{"compound": "K2SnCl6", "space_group": "P21/c", "method": "r2SCAN meta-GGA", "crystallographic density Dx [g/cm³]": 2.65, "energy relative to competing phases [meV/atom]": -106, "cohesive energy per atom [eV atom⁻¹]": 3.14, "experimental value": "K2SnCl6 (cubic, Fm-3m): density = 2.71 g/cm³"}